tetragonal ordered PbS$_{0.5}$Se$_{0.5}$ in P4/mmm, No. 123 by r²SCAN => lattice constant a 4.301 Å, lattice constant c 6.082 Å, density 7.757 g/cm³, mean distance to the nearest neighbour 3.041 Å, mean distance from Pb to its 6 nearest neighbours 3.041 Å